## (101)-oriented alpha-cristobalite SiO2 with 4.9 Q3 Si-OH surface sites per nm², band of the bend of OH bonded to Hf (mixed with the bend of OH bonded to Hf and Si; one mode per cell) at the reacting site after the step Hf-O-H* + Hf(NMe2)4 → Hf-O-Hf(NMe2)3* + HNMe2 (earlier: HfCl4 binds at O-H and loses Cl as HCl, then H2O replaces the grafted group's Cl with OH, releasing HCl (three times)), 1.6 nm² per periodic cell
r2SCAN+rVV10 results
remark: not checked against measurements; the product may have lower forms; less sure, as it couples to atoms that were held
infrared intensity per cell for polarization perpendicular to the surface: 2.3 km/mol